DFT results

DFT (r2SCAN) gives orthorhombic intermetallic NbNi2Ir in Cmcm a reflectance at 450 nm of 64 %, a reflectance at 550 nm of 61 %, a reflectance at 633 nm of 63 % and a reflectance at 650 nm of 63 %. DFT (r2SCAN) predicts that Co7Ru in Fm-3m has a reflectance at 450 nm of 59 %, a reflectance at 550 nm of 64 %, a reflectance at 633 nm of 64 % and a reflectance at 650 nm of 65 %. DFT (r2SCAN) predicts that monoclinic intermetallic La2RuZn6 in C2/m has a reflectance at 450 nm of 53 %, a reflectance at 550 nm of 57 %, a reflectance at 633 nm of 58 % and a reflectance at 650 nm of 58 %. DFT (r2SCAN) gives monoclinic intermetallic Ca2PdGa6 in C2/m a reflectance at 450 nm of 62 %, a reflectance at 550 nm of 65 %, a reflectance at 633 nm of 64 % and a reflectance at 650 nm of 64 %. DFT (r2SCAN) gives tetragonal intermetallic CaAuIn5 in P4/mmm a reflectance at 450 nm of 66 %, a reflectance at 550 nm of 72 %, a reflectance at 633 nm of 73 % and a reflectance at 650 nm of 73 %. DFT (r2SCAN) gives orthorhombic intermetallic ThCoGa4 in Cmcm a reflectance at 450 nm of 57 %, a reflectance at 550 nm of 59 %, a reflectance at 633 nm of 59 % and a reflectance at 650 nm of 59 %. DFT (r2SCAN) gives tetragonal intermetallic Mn2Au in I4/mmm a reflectance at 450 nm of 42 %, a reflectance at 550 nm of 47 %, a reflectance at 633 nm of 48 % and a reflectance at 650 nm of 47 %. DFT (r2SCAN) gives monoclinic intermetallic MgPd4Sn5 in C2/m a reflectance at 450 nm of 59 %, a reflectance at 550 nm of 65 %, a reflectance at 633 nm of 65 % and a reflectance at 650 nm of 65 %. DFT (r2SCAN) predicts that hexagonal NiGe (nickel germanide) in P63/mmc has a reflectance at 450 nm of 52 %, a reflectance at 550 nm of 59 %, a reflectance at 633 nm of 55 % and a reflectance at 650 nm of 56 %. DFT (r2SCAN) gives monoclinic lanthanum iridium silicide (La2IrSi) in P21/m a reflectance at 450 nm of 45 %, a reflectance at 550 nm of 48 %, a reflectance at 633 nm of 46 % and a reflectance at 650 nm of 47 %. DFT (r2SCAN) predicts that tetragonal intermetallic YPd4AuAl2 in I4/mmm has a reflectance at 450 nm of 52 %, a reflectance at 550 nm of 52 %, a reflectance at 633 nm of 49 % and a reflectance at 650 nm of 50 %. DFT (r2SCAN) predicts that orthorhombic barium aluminum germanide (Ba2Al3Ge) in Pmm2 has a reflectance at 450 nm of 44 %, a reflectance at 550 nm of 38 %, a reflectance at 633 nm of 42 % and a reflectance at 650 nm of 42 %. DFT (r2SCAN) predicts that tetragonal intermetallic Mg5CuGa4 in P4/mmm has a reflectance at 450 nm of 74 %, a reflectance at 550 nm of 82 %, a reflectance at 633 nm of 87 % and a reflectance at 650 nm of 88 %. DFT (r2SCAN) predicts that YAu4Ge2 in Cmmm has a reflectance at 450 nm of 54 %, a reflectance at 550 nm of 53 %, a reflectance at 633 nm of 58 % and a reflectance at 650 nm of 58 %. DFT (r2SCAN) gives cubic scandium tin carbide (Sc3SnC) in Pm-3m a reflectance at 450 nm of 40 %, a reflectance at 550 nm of 46 %, a reflectance at 633 nm of 47 % and a reflectance at 650 nm of 47 %. DFT (r2SCAN) predicts that orthorhombic hafnium nickel silicide (Hf2NiSi3) in Fmmm has a reflectance at 450 nm of 51 %, a reflectance at 550 nm of 50 %, a reflectance at 633 nm of 50 % and a reflectance at 650 nm of 49 %. DFT (r2SCAN) predicts that orthorhombic intermetallic Mg3Zn2Ga in Cmmm has a reflectance at 450 nm of 74 %, a reflectance at 550 nm of 75 %, a reflectance at 633 nm of 87 % and a reflectance at 650 nm of 89 %. DFT (r2SCAN) predicts that tetragonal intermetallic V2ZnGa in P4/mmm has a reflectance at 450 nm of 57 %, a reflectance at 550 nm of 52 %, a reflectance at 633 nm of 52 % and a reflectance at 650 nm of 52 %. DFT (r2SCAN) predicts that orthorhombic intermetallic Ti2NiGa3 in Pmm2 has a reflectance at 450 nm of 47 %, a reflectance at 550 nm of 46 %, a reflectance at 633 nm of 48 % and a reflectance at 650 nm of 49 %. DFT (r2SCAN) predicts that monoclinic Pd8Ge2Te in C2/m has a reflectance at 450 nm of 49 %, a reflectance at 550 nm of 53 %, a reflectance at 633 nm of 57 % and a reflectance at 650 nm of 58 %. DFT (r2SCAN) predicts that hexagonal magnesium zinc antimonide (Mg14ZnSb) in P-6m2 has a reflectance at 450 nm of 86 %, a reflectance at 550 nm of 85 %, a reflectance at 633 nm of 85 % and a reflectance at 650 nm of 85 %. DFT (r2SCAN) gives L12 Pd3V a reflectance at 450 nm of 56 %, a reflectance at 550 nm of 59 %, a reflectance at 633 nm of 61 % and a reflectance at 650 nm of 61 %. r2SCAN+rVV10 predicts that BaCuSb in P-6m2 has a reflectance at 450 nm of 34 %, a reflectance at 550 nm of 43 %, a reflectance at 633 nm of 55 % and a reflectance at 650 nm of 55 %. DFT (r2SCAN) predicts that monoclinic intermetallic Y3Cu4In7 in C2/m has a reflectance at 450 nm of 51 %, a reflectance at 550 nm of 54 %, a reflectance at 633 nm of 59 % and a reflectance at 650 nm of 60 %.